DFT results

isolated neutral Be–Sr atom pair, energy: CM frame, scattering: classical, potential: repulsive part, state: lowest found by scalar-relativistic r2SCAN (remark: not checked against measurements) → momentum-transfer cross section (at 100 eV) 2.42 Å², momentum-transfer cross section (at 300 eV) 1.22 Å², momentum-transfer cross section (at 1000 eV) 0.516 Å², momentum-transfer cross section (at 3000 eV) 0.199 Å²
isolated neutral Cl–Fe atom pair, energy: CM frame, scattering: classical, potential: repulsive part, state: lowest found by scalar-relativistic Hartree-Fock (remark: not checked against measurements) → momentum-transfer cross section (at 100 eV) 3.14 Å², momentum-transfer cross section (at 300 eV) 1.82 Å², momentum-transfer cross section (at 1000 eV) 0.930 Å², momentum-transfer cross section (at 3000 eV) 0.435 Å²
isolated neutral Sc–Te atom pair, energy: CM frame, scattering: classical, potential: repulsive part, state: lowest found by scalar-relativistic r2SCAN (remark: not checked against measurements) → momentum-transfer cross section (at 100 eV) 4.84 Å², momentum-transfer cross section (at 300 eV) 2.90 Å², momentum-transfer cross section (at 1000 eV) 1.46 Å², momentum-transfer cross section (at 3000 eV) 0.736 Å²
isolated neutral Cl–Rh atom pair, energy: CM frame, scattering: classical, potential: repulsive part, state: lowest found by scalar-relativistic PBE0 (remark: not checked against measurements) → momentum-transfer cross section (at 100 eV) 3.69 Å², momentum-transfer cross section (at 300 eV) 2.34 Å², momentum-transfer cross section (at 1000 eV) 1.25 Å², momentum-transfer cross section (at 3000 eV) 0.608 Å²
isolated neutral F–Ca atom pair, energy: CM frame, scattering: classical, potential: repulsive part, state: lowest found by scalar-relativistic LDA (remark: not checked against measurements) → momentum-transfer cross section (at 100 eV) 2.18 Å², momentum-transfer cross section (at 300 eV) 1.27 Å², momentum-transfer cross section (at 1000 eV) 0.602 Å², momentum-transfer cross section (at 3000 eV) 0.242 Å²
an isolated pair of neutral Ne and I atoms, lowest electronic state found, classical scattering by the repulsive part of the potential, by centre-of-mass energy by scalar-relativistic CCSD(T) (remark: not checked against measurements) → momentum-transfer cross section (at 100 eV) 3.50 Å², momentum-transfer cross section (at 300 eV) 2.13 Å², momentum-transfer cross section (at 1000 eV) 1.05 Å², momentum-transfer cross section (at 3000 eV) 0.489 Å²
isolated neutral Co–Cd atom pair, energy: CM frame, scattering: classical, potential: repulsive part, state: lowest found by scalar-relativistic LDA (remark: not checked against measurements) → momentum-transfer cross section (at 100 eV) 4.22 Å², momentum-transfer cross section (at 300 eV) 2.62 Å², momentum-transfer cross section (at 1000 eV) 1.42 Å², momentum-transfer cross section (at 3000 eV) 0.771 Å²
an isolated pair of neutral La and Hf atoms, lowest electronic state found, classical scattering by the repulsive part of the potential, by centre-of-mass energy by scalar-relativistic LDA (remark: not checked against measurements) → momentum-transfer cross section (at 100 eV) 5.52 Å², momentum-transfer cross section (at 300 eV) 3.63 Å², momentum-transfer cross section (at 1000 eV) 2.11 Å², momentum-transfer cross section (at 3000 eV) 1.20 Å²
isolated neutral Sr–Ag atom pair, energy: CM frame, scattering: classical, potential: repulsive part, state: lowest found by scalar-relativistic Hartree-Fock (remark: not checked against measurements) → momentum-transfer cross section (at 100 eV) 4.89 Å², momentum-transfer cross section (at 300 eV) 3.10 Å², momentum-transfer cross section (at 1000 eV) 1.77 Å², momentum-transfer cross section (at 3000 eV) 0.928 Å²
isolated neutral La–Bi atom pair, energy: CM frame, scattering: classical, potential: repulsive part, state: lowest found by scalar-relativistic CCSD(T) (remark: not checked against measurements) → momentum-transfer cross section (at 100 eV) 6.77 Å², momentum-transfer cross section (at 300 eV) 4.25 Å², momentum-transfer cross section (at 1000 eV) 2.41 Å², momentum-transfer cross section (at 3000 eV) 1.34 Å²
an isolated pair of neutral He and I atoms, lowest electronic state found, classical scattering by the repulsive part of the potential, by centre-of-mass energy by scalar-relativistic ωB97M-V (remark: not checked against measurements) → momentum-transfer cross section (at 100 eV) 1.91 Å², momentum-transfer cross section (at 300 eV) 0.958 Å², momentum-transfer cross section (at 1000 eV) 0.378 Å², momentum-transfer cross section (at 3000 eV) 0.141 Å²
isolated neutral Rb–Sn atom pair, energy: CM frame, scattering: classical, potential: repulsive part, state: lowest found by scalar-relativistic PBE0 (remark: not checked against measurements) → momentum-transfer cross section (at 100 eV) 5.36 Å², momentum-transfer cross section (at 300 eV) 3.27 Å², momentum-transfer cross section (at 1000 eV) 1.81 Å², momentum-transfer cross section (at 3000 eV) 0.949 Å²